First-principles data

crystal; case; functional; remark; ¹⁷O quadrupolar coupling constant C_Q [MHz]
low-density amorphous structure of InGaZnO4 at 5.24 grams per cubic centimetre; "O atom (bonded to 1 In, 1 Ga and 1 Zn; to 1 In, 1 Ga and 2 Zn without the defect; 2.06 Å from the defect) at interstitial H (charge +1; as a hydroxyl; nearest metals Ga at 2.4 Å, Zn at 2.5 Å, In at 2.9 Å, Zn at 2.9 Å and Zn at 3.0 Å)"; HSE06 on r²SCAN geometries; "such values missed their lab check; a learned potential made the glass; includes a lasting rearrangement of the glass; the sign means little, as η is near 1"; 4.27